AM05 gives the (111) surface of Cr (Im-3m) (6.5 Å film) an electronic DOS in a window of about ±0.2 eV centered on the Fermi energy of 1.301 states/eV per atom.

PBE gives Ca substituting for Sr in SrPtAs (P63/mmc) (12.5% Ca) (remark: doubtful) an electronic DOS in a window of about ±0.4 eV centered on the Fermi energy of 0.539 states/eV per atom.

PBE gives the (11-20) surface of Pb2SSe (R-3m) (8.6 Å film) a mean nearest-neighbor separation of 2.786 Å, a slab thickness d between the centres of the outermost atoms of 6.493 Å and a shortest interatomic distance of 2.747 Å.

PBE+U gives the (110) facet of tetragonal MgZnO2 (P4/mmm) (12.6-Å-thick slab) an electron affinity of 2.8 eV.